{"compound": "the reactant complex of the gas-phase ligand exchange RuOF4 + AlCl3 → RuOClF3 + AlCl2F", "system": "singlet", "method": "ωB97X-D3(BJ)", "Al-F bond distance (bond that forms during the reaction) [Å]": 1.87, "MBO(Al–F) for the bond formed during the reaction": 0.46}
{"compound": "product-side complex on the gas-phase ligand-exchange pathway from IrF6 + AlH(CH3)2 to IrHF5 + Al(CH3)2F", "system": "quartet state", "method": "ωB97X-D3(BJ)", "Al-F bond distance (bond that forms during the reaction) [Å]": 1.66, "MBO(Al–F) for the bond formed during the reaction": 1.10}
{"compound": "the reactant complex of the gas-phase ligand exchange MoO2F2 + Al(CH3)2Cl → MoO2ClF + Al(CH3)2F", "system": "singlet", "method": "ωB97X-D3(BJ)", "Al-F bond distance (bond that forms during the reaction) [Å]": 4.26, "MBO(Al–F) for the bond formed during the reaction": 0.00}
{"compound": "IrF6 + AlCl3 → IrClF5 + AlCl2F ligand-exchange transition state in the gas phase", "system": "quartet path", "method": "ωB97X-D3(BJ)", "Al···F separation in the nascent bond [Å]": 1.67, "Mayer bond order of the forming Al-F bond": 1.03}
{"compound": "gaseous AlFCl2", "system": "name: dichlorofluoroaluminium", "method": "ωB97X-D3(BJ)", "Al–F separation [Å]": 1.638, "central atom–ligand distance d(Al–Cl) [Å]": 2.063, "∠Cl–Al–Cl [degrees]": 121, "Cl–Al–F interatomic angle [degrees]": 119}
{"compound": "product-side complex on the gas-phase ligand-exchange pathway from MoOF4 + Al(CH3)2Cl to MoOClF3 + Al(CH3)2F", "system": "in the singlet electronic state", "method": "ωB97X-V", "Al-F bond distance (bond that forms during the reaction) [Å]": 1.80, "MBO(Al–F) for the bond formed during the reaction": 0.61}
{"compound": "pre-reaction complex of the gas-phase ligand exchange RuF5 + AlCl3 → RuClF4 + AlCl2F", "system": "quartet state", "method": "ωB97X-D3(BJ)", "remark": "spin-contaminated", "Al-F bond distance (bond that forms during the reaction) [Å]": 1.76, "MBO(Al–F) for the bond formed during the reaction": 0.69}
{"compound": "intermediate species in the vapor-phase ligand exchange of TaF5 with AlH3 producing TaHF4 and AlH2F", "system": "singlet, with both the reactant and the product bonds", "method": "ωB97X-D3(BJ)", "Al-F bond distance (bond that forms during the reaction) [Å]": 1.82, "MBO(Al–F) for the bond formed during the reaction": 0.57}